DFT results

Zr2VNiGe2 [P-4m2]
functional: r2SCAN meta-GGA
remark: doubtful
energy of formation: -0.7 eV/atom

cubic TaRu₄Au [F4̄3m]
functional: DFT-LDA
energy of formation: 0.2 eV/atom